Computed values

diamond (C), Ag<sub>C</sub>, charge 0, spin 3/2, about Td symmetry, nucleus: C with 4 C at 1.52 to 1.54 Å, 5.06 Å from the atom with the most spin, mean of 12 alike by DD-PBE0 on HSE06 geometries -> ¹³C isotropic hyperfine parameter a<sub>iso</sub> 2.13 MHz, ¹³C anisotropic hyperfine parameter b (A∥ = a + 2b) 0.46 MHz, Voronoi spin population of the atom 0.008 electrons